Crystal	System	Theory	Remark	Result
hydroxylated monoclinic HfO2(-111), with 2.3 terminal OH and 2.3 bridging OH per nm²	band of the symmetric C-H stretch of CH3 bonded to O (3 modes per cell) at the reacting site after the step O-H* + Hf(OMe)4 → O-Hf(OMe)3* + MeOH, 1.3 nm² cell	rev-vdW-DF2	the product may have lower forms	mean length of the stretching bonds 1.103 Å
Ta at the Mo/TiN coincidence phase boundary, (110) plane of Mo against the N-terminated (111) plane of TiN	substituting on the most compressed Mo site, one solute atom per 0.98 nm², matched at 14:13 surface cells, rotated by 0.8°, TiN strained by 0.2% and -2.7%	DFT (r2SCAN)	not checked against measurements; an idealized interface, with no sites tried inside the TiN	segregation energy from a substitutional site in bulk Mo (negative if bound) -0.54 eV
a-InGaZnO (In:Ga:Zn = 1:3:2)	Zn atom (with a share of the trapped electrons; neighbours O at 1.98, 1.99 and 2.02 Å; nearest metal Ga at 2.36 Å; 4.23 Å from the defect) at an O vacancy holding one H (charge -1; as H on metal; the missing O was bonded to 2 In, 1 Ga and 1 Zn; nearest metals Ga at 1.8 Å, In at 1.9 Å, Zn at 2.6 Å, In at 3.0 Å and Ga at 3.6 Å)	LAK on r²SCAN geometries	such values missed their lab check; a learned potential made the glass; it may ionize in a larger cell; metals trap two of the electrons, and in HSE06 such forms are almost never as stable as charge +1	quadrupole coupling C_Q of ⁶⁷Zn 12.3 MHz; field-gradient asymmetry η 0.47
the second transition state in the aqueous cleavage of the Ga-O bond of Ga(OH)2(H2O)-OGa(OH)2(H2O) (a cluster model of Ga2O3) by F⁻	3 further explicit waters, etchant at 1 mol/L, a path on which the metal first binds the new group; at this point: Ga-O breaks	ωB97M-V/SMD//B3LYP-D4	-	Ga-O Wiberg bond order (bond to the leaving group) 0.12; intrinsic atomic orbital charge on the central Ga 1.36 e; intrinsic atomic orbital charge on the leaving O -0.89 e
pristine Mo(110)	reaction [O]* + Mo(CO)6 → [O]Mo(CO)5* + CO at a full inhibitor layer of pivalic acid (bound by tBuCOOH → C5H9O* + O* + ½ H2; 2.6 per nm²), 1.54 nm² cell, gas at 10 Pa	transition-state theory on rev-vdW-DF2//r²SCAN+rVV10	not checked against measurements; no saddle was found; the product can fall back, so it assumes a further step that takes 1 s; the products lie above the transition state; with estimated vibrations	log10 of the net rate per site in s⁻¹, ignoring competing reactions (150 °C) -25.4; log10 of the net rate per site in s⁻¹, ignoring competing reactions (250 °C) -20.1; log10 of the net rate per site in s⁻¹, ignoring competing reactions (350 °C) -16.5
sinoite (N2OSi2)	vacancy–B complex (v_N–B_Si), charge -1, spin 1/2, about C1 symmetry, nucleus: Si with 1 O at 1.68 Å, 2 N at 1.81 to 1.83 Å and 1 Si at 2.48 Å, 2.92 Å from the atom with the most spin	DD-PBE0 on HSE06 geometries	this charge is never the stable one; the isotropic part lacks core polarization	isotropic ²⁹Si hyperfine coupling a -150 MHz; axial ²⁹Si hyperfine coupling b (A∥ = a + 2b) -21.1 MHz
Si3H8(ads) → SiH3SiH2(ads) + SiH3(ads) on CoSi2(111) (Si termination, Si precoverage 16.1 nm⁻²)	1.12 nm² cell	harmonic transition-state theory on RPBE//rev-vdW-DF2	the reactant is unbound in this method, so this means little	log10 of the forward rate constant in s⁻¹ (200 °C) 0.2; log10 of the forward rate constant in s⁻¹ (300 °C) 2.3; log10 of the forward rate constant in s⁻¹ (400 °C) 3.7
inward migration of carbon at the Al/Rh-terminated (110) surface of RhAl	1.3 C atoms/nm², from its most stable site on the surface to that up to 2.15 Å deep	BEEF-vdW + harmonic transition-state theory on rescaled rev-vdW-DF2 geometries and vibrations	not checked against measurements; a lower route may have been missed	log10 of the rate constant in s⁻¹ (200 °C) 1.2; log10 of the rate constant in s⁻¹ (300 °C) 3.2; log10 of the rate constant in s⁻¹ (400 °C) 4.6